Crystal, Space group, Case, Method, Remark, ¹⁷O quadrupolar coupling constant CQ [MHz]
monoclinic hafnia, P2_1/c, "niobium–sulfur defect pair (Nb_{Hf}–S_{O}), charge -1, spin 1, on the O site with 3 Hf at a mean 2.08 Å, about C1 symmetry, nucleus: O with 2 Hf at 2.02 to 2.05 Å and 1 Nb at 2.16 Å, 2.16 Å from the atom with the most spin", r²SCAN on HSE06 geometries, "the sign means little, as η is near 1", -1.78